Computed values

Si(100)-(2×1), with one H on each dimer atom, band of the N-C stretch of CH2 bonded to C and N (mixed with the N-C stretch of CH3 bonded to N; one mode per cell) at the reacting site after the step Si-H* + Hf(NEtMe)4 → Si-NEtMe* + HfH(NEtMe)3, 1.2 nm² cell
functional: GGA-PBEsol
remark: the product may have lower forms
harmonic vibrational frequency: 1181 cm^-1

TiN(111), with a full layer of NH in the places of the next N, band of the antisymmetric Ti-N stretch of NH bonded to three Ti (mixed with the Ti-N stretch of NH bonded to three Ti; 19 modes per cell), 0.9 nm² cell
functional: r2SCAN+rVV10
remark: such values missed their lab check in r2SCAN+rVV10; an idealized termination; less sure, as it couples to atoms that were held
intensity-weighted band centre (harmonic): 432 cm^-1
harmonic band position after H → D exchange: 421 cm^-1

hexagonal La2O3 in No. 164, Al_{La}–Al_{La} complex, charge 0, Ci but nearly C2h symmetry, local vibrational mode: the 2nd highest of 7
functional: PBEsol at r2SCAN's lattice
remark: its lab check passed, but had no case like this
harmonic frequency: 698 cm^-1

H-covered In0.5Ga0.5P(001)-2×2, band of the P-Zn stretch of Zn bonded to C and P (mixed with the motion of the slab's own bonds; one mode per cell) at the reacting site after the step Zn(CH3)2(g) + H* → ZnCH3* + CH4(g) (at a surface P atom; with one H on each dimer), 1.3 nm² cell
functional: r2SCAN+rVV10
remark: the product may have lower forms
harmonic vibrational frequency: 387 cm^-1
harmonic band position after H → D exchange: 383 cm^-1

bare (111)-oriented Ir, band of the symmetric Si-F stretch of F bonded to Si (one mode per cell) at the reacting site before the step F* + SiF3* → SiF4 (earlier: SiF4 dissociates at its bond to F), cell area 1.0 nm²
functional: GGA-PBEsol
remark: such values missed their lab check in r2SCAN+rVV10
harmonic vibrational frequency: 785 cm^-1

α-cristobalite SiO2(101) with 4.9 single silanols per nm², band of the O-H stretch of OH bonded to Hf and Si (one mode per cell) at the reacting site after the step Hf-O-H* + Hf(NMe2)4 → Hf-O-Hf(NMe2)3* + HNMe2 (earlier: HfCl4 binds at O-H and loses Cl as HCl, then H2O replaces the grafted group's Cl with OH, releasing HCl (three times)), 1.6 nm² cell
functional: r2SCAN+rVV10
remark: such values missed their lab check in r2SCAN+rVV10; the product may have lower forms
harmonic vibrational frequency: 3603 cm^-1
Morse-corrected vibrational frequency: 3406 cm^-1
harmonic band position after H → D exchange: 2623 cm^-1

a-HfO2 surface at a coverage of 6.7 OH/nm², band of the rock of CH3 bonded to Si (the 3rd highest in wavenumber of 3 such; one mode per cell) at the reacting site after the step O-H* + SiMe3(NMe2) → O-SiMe3* + HNMe2, cell area 1.2 nm²
functional: r2SCAN+rVV10
remark: such values missed their lab check in r2SCAN+rVV10; one small patch, and a learned potential made the glass; the product may have lower forms
harmonic vibrational frequency: 664 cm^-1
harmonic band position after H → D exchange: 500 cm^-1

hydroxylated α-Al2O3(0001) surface with 15.3 bridging OH groups per nm², band of the rock of CH3 bonded to Si (the 2nd highest in wavenumber of 3 such; 2 modes per cell) at the reacting site before the step O-SiMe3* + Al2Me6 → O-Al2Me5* + SiMe4 (earlier: SiMe3(NMe2) binds at O-H and loses NMe2 as HNMe2), cell area 1.4 nm²
functional: rev-vdW-DF2
remark: such values missed their lab check in r2SCAN+rVV10
intensity-weighted band centre (harmonic): 744 cm^-1